Simulation summary

At the vdW-DF-C09 level, the (110) surface of LiScIrSb in F-43m (9.0 Å film) (remark: doubtful: it includes the strain energy of another functional's geometry) shows a surface energy of 1.52 J/m2. At the DFT-PBEsol level, Ti substituting for Ta in TaNi9Sb2 in P4/mmm (1 in 4) shows a substitution energy of -0.62 eV. According to DFT-PBEsol, a (001) film of LaRuIn4 (about 15 Å thick (on the ordered crystal's own axes), with Ga for the outermost In) has a mean distance to the nearest neighbour of 2.786 Å, a height between the outermost atoms of 12.56 Å and a distance from a replaced site to the nearest atom of the rest of the film of 2.709 Å. At the r²SCAN+D3(BJ)-ATM level, NbMoS2Se2 in Cm shows a density of states within about 0.2 eV of the Fermi level of 0.511 states/eV per atom. At the DFT (LDA) level, the (110) surface plane of tetragonal CrAl in P4/nmm (12.6 Å thick film) (remark: doubtful: it includes the strain energy of another functional's geometry) shows a surface energy of 2.23 J/m2. According to DFT (r2SCAN), the (110) surface plane of cubic BAs in F-43m (6.8 Å thick film) has a surface energy of 1.58 J/m2. According to PET-MAD-S 1.6 (machine-learned potential), a Mg_Ti center (14-fold site) in tetragonal Ti3Ru in P4/mmm (site fraction 1/24) has a substitution energy of 0.86 eV. According to hybrid DFT (HSE06), the (311) surface of Pd3In in Pm-3m (4.8 Å film) (remark: doubtful: it includes the strain energy of another functional's geometry) has a surface energy of 1.39 J/m2. At the HSEsol level, a V_As^{×} center in tetragonal Al3AsSb2 in I-4m2 (calculated in a cell of 54 atoms) (remark: doubtful) shows a net spin moment of the cell of 1 μB. According to optB88-vdW, orthorhombic Y2Cu2Ga in Cmmm (remark: doubtful: it includes the strain energy of another functional's geometry) has an energy of formation of -0.44 eV/atom. According to DFT (LDA), orthorhombic Rb8Na4BiAs3 in Imm2 (remark: doubtful: it includes the strain energy of another functional's geometry) has an energy of formation of -0.39 eV/atom. At the DFT (r2SCAN) level, the (001) surface plane of monoclinic Co2Ni8Zn in C2/m (10.6 Å thick film) shows a surface energy of 2.67 J/m2.